Simulation summary

We ran r2SCAN+rVV10 on KFeF4 [Cmcm, #63] and found that its D_calc is 3.18 g/cm3, its signed distance to the hull of all other phases (positive above) is -5 meV atom⁻¹ and its cohesive energy of the solid is 4.42 eV atom⁻¹. We ran DFT (PBE) on Be2Au2Cr3O12 [C2, #5] and found that its magnetic moment is 0.0 μB per atom. When SrCu2O3 [Cmmm] is calculated with r2SCAN linear response, the linear-response magnon bandwidth W is 424 meV, the paramagnetic Curie temperature θ_p from linear-response theory is -304 K, the linear-response magnon speed is 223.5 km/s and the T_N^MFA (linear response) is 476 K. When cubic EuCl2 is calculated with DFT (r2SCAN), the largest local moment is 6.91 Bohr magnetons, the net magnetization is 0.97 T and the magnetic energy difference ΔE = E_other − E_FM (lowest-energy other order) is 2 meV per magnetic atom. When Heusler ScNi2Al is calculated with DFT (r2SCAN), the B_0 is 145 GPa. When MgZrGe [P4/nmm] is calculated with DFT (r2SCAN), the D_calc is 5.45 g/cm3, the signed distance to the hull of all other phases (positive above) is 69 meV atom⁻¹, the cohesive energy of the solid is 4.31 eV atom⁻¹ and the DOS at E_F is 0.36 per eV per atom. We ran DFT (r2SCAN) on HoAgSe2 [P2/m, #10] and found that its heat of formation is -1.4 eV atom⁻¹. When TlCuO2 [Cmcm, #63] is calculated with hybrid DFT (HSE06), the calculated direct band gap is 1.73 eV. We ran DFT (r2SCAN) on Mn4Fe4Co7Si5 [R3m, #160] and found that its D_calc is 7.53 g/cm3, its signed distance to the hull of all other phases (positive above) is 23 meV atom⁻¹, its cohesive energy of the solid is 4.79 eV atom⁻¹ and its DOS at E_F is 0.40 per eV per atom. When WOsPt [Pnma] (wavelength: 633, thickness: 10) is calculated with DFT (r2SCAN), the plasma energy (minimum over polarisation directions) is 2.65 eV, the spectral reflectance at 633 nm is 60 %, the −Re(ε)/Im(ε) at a wavelength of 633 nm is 0.00, the lightness in CIE L*a*b* colour space is 82, the color coordinate a* is 1 and the b* color value (+ yellow, − blue) is -2. We ran hybrid DFT (HSE06) on TlYSe2 [R-3m, #166] and found that its average volume per atom is 29 Å³/atom. When AgF4 [I41md] is calculated with DFT (PBE), the magnetic moment is 0.0 μB per atom.